Simulation summary

orthorhombic HfTi2SiO8 in No. 35, neutral antisite Ti on the Hf sublattice, supercell size: 48 atoms by r²SCAN => calculated widest gap near the Fermi level 2.045 eV, calculated gap between filled and empty levels 2.045 eV